Computed values

## WNi (P4/mmm), (110) surface, 7.5 Å film
DFT-r2SCAN results
surface energy γ: 2.9 J/m²